Calculated properties

Calculations on a missing P atom in zinc-blende GaP [F4̄3m, #216] (M_tot = 1 μ_B at q = -2, M_tot = 0 μ_B at q = -3) with HSE06 (remark: one charge is never the lowest (negative U); the same atoms are lower as another defect) yield a transition level above valence band (-2/-3) of 2.04 eV and a transition level below conduction band (-2/-3) of 0.22 eV.
Calculations on Pt at an interstitial site in ordered Mg₀.₁₂₅Zn₀.₈₇₅Se [F4̄3m, #216] (ordered phase of the alloy) with G₀W₀@r2SCAN + r2SCAN relaxation energies (remark: a lower state may be missing; spin-orbit coupling matters here, and is left out; less sure for a partly filled d or f shell; the host's gap may be too narrow; not converged with the cell's size; not checked against measurements) yield a transition level above valence band (+1/0) of 0.88 eV.
Calculations on a substitutional Sc impurity at the Mo site in rhombohedral MoS₂ with DD-RSH-CAM (remark: less sure for a partly filled d or f shell; this method missed its lab check) yield a transition level above valence band (-1/-2) of 0.72 eV and a transition level below conduction band (-1/-2) of 0.61 eV.
Calculations on an In–Sn defect pair (In_Si–Sn_Si) in diamond cubic Si (M_tot = 1 μ_B at q = 0, M_tot = 0 μ_B at q = -1) with r²SCAN (remark: the pair isn't bound at some charges; this method missed its lab check) yield a transition level above valence band (0/-1) of 0.22 eV and a transition level below conduction band (0/-1) of 0.55 eV.
With HSE06, we obtain for a vacancy–H defect pair (v_Hf–Hᵢ) in monoclinic HfO₂ (M_tot = 0 μ_B at q = -1, M_tot = 1 μ_B at q = -2, metastable state at q = -2) (remark: one charge is never the lowest (negative U)) a transition level above valence band (-1/-2) of 2.10 eV and a transition level below conduction band (-1/-2) of 3.62 eV.
With HSE06, we obtain for OH on As's site in free-standing monolayer arsenene (buckled honeycomb) (remark: such values missed their lab check) a transition level above valence band (+1/0) of -0.19 eV, a transition level below conduction band (+1/0) of 2.46 eV, a transition level relative to the vacuum level (+1/0) of -6.04 eV, a transition level above valence band (0/-1) of 1.87 eV, a transition level below conduction band (0/-1) of 0.41 eV and a transition level relative to the vacuum level (0/-1) of -3.99 eV.
With DD-RSH-CAM, we obtain for interstitial H in Al2SbAs [P-4m2] (an ordered alloy) (remark: a lower state may be missing; spin-orbit coupling matters here, and is left out; this method missed its lab check) a transition level above valence band (+1/-1) of 0.63 eV and a transition level below conduction band (+1/-1) of 0.79 eV.
Calculations on Ir on Ge's site in cristobalite-like GeSe2 [I-42d] with G₀W₀@r2SCAN + r2SCAN+rVV10 relaxation energies (remark: spin-orbit coupling matters here, and is left out; less sure for a partly filled d or f shell; a charge may not be stable; not converged with the cell's size; not checked against measurements) yield a transition level above valence band (-1/-2) of 2.02 eV and a transition level above valence band (-2/-3) of 2.22 eV.
Calculations on a B-vacancy complex (B_C–v_C) in cubic diamond (C) (M_tot = 0 μ_B at q = +1, M_tot = 1 μ_B at q = 0) with HISS (remark: this method missed its lab check) yield a transition level above valence band (+1/0) of 0.83 eV and a transition level below conduction band (+1/0) of 5.19 eV.
With DD-RSH-CAM, we obtain for a substitutional P impurity at the Al site in luzonite-type Ga₀.₇₅Al₀.₂₅As (ordered phase of the alloy) (remark: a charge may not be stable) a transition level above valence band (+2/+1) of 0.84 eV, a transition level below conduction band (+2/+1) of 1.05 eV, a transition level above valence band (+1/0) of 1.05 eV, a transition level below conduction band (+1/0) of 0.84 eV, a transition level above valence band (0/-1) of 1.80 eV and a transition level below conduction band (0/-1) of 0.09 eV.
With HSE06, we obtain for Zn on Ti's site in anatase TiO2 [I41/amd] (net spin 1 μB at charge +1 and 0 μB at charge 0) (remark: the same atoms are lower as another defect) a transition level above valence band (+1/0) of 0.91 eV and a transition level below conduction band (+1/0) of 2.77 eV.
Calculations on a substitutional Ni impurity at the Ta site in LiNbO3-type LiO₃Ta with r2SCAN with HSE06 band edges (remark: less sure for a partly filled d or f shell; a charge may not be stable; the host's gap is unsure; this method missed its lab check) yield a transition level above valence band (-1/-2) of 2.25 eV, a transition level below conduction band (-1/-2) of 3.19 eV, a transition level above valence band (-2/-3) of 2.34 eV and a transition level below conduction band (-2/-3) of 3.10 eV.
Calculations on an Ta atom dissolved interstitially in amorphous Si₃N₄ (averaged over the lowest-energy site in each cell) with r2SCAN+rVV10 on r2SCAN geometries (remark: not checked against measurements; a learned potential made the glass; the guest binds to a flaw of the glass in some cells; charge or spin leaves the guest in some cells) yield a transition level above valence band (+1/0) of 1.84 eV.
With PBEsol on r2SCAN geometries, we obtain for an Ga atom dissolved interstitially in amorphous LaAlO₃ (averaged over the lowest-energy site in each cell) (remark: not checked against measurements; a learned potential made the glass; charge or spin leaves the guest in some cells) a transition level above valence band (+1/0) of 3.29 eV.
Calculations on a C–Hf defect pair (C_Si–Hf_Si) in beta-N₄Si₃ [P6₃/m, #176] (M_tot = 1 μ_B at q = +1, M_tot = 0 μ_B at q = 0, metastable state at q = +1) with HSE06 yield a transition level above valence band (+1/0) of 0.18 eV and a transition level below conduction band (+1/0) of 5.59 eV.
With r2SCAN with HSE06 band edges + a polaron self-interaction correction, we obtain for a substitutional Ag impurity at the Ba site in rhombohedral BaO₃Ti (remark: less sure for a partly filled d or f shell; a charge may not be stable; the host's gap is unsure; this method missed its lab check) a transition level above valence band (+1/0) of 1.00 eV, a transition level below conduction band (+1/0) of 2.96 eV, a transition level above valence band (0/-1) of 1.02 eV and a transition level below conduction band (0/-1) of 2.94 eV.